When monoclinic C3H8NO5P (P21/c, No. 14) is calculated with r²SCAN+rVV10 shifted to the HSE06 gap, the refractive index at 589 nm (along b) is 1.57, the refractive index at 589 nm (at 32° from c) is 1.58 and the refractive index at 589 nm (at 50° from a) is 1.60.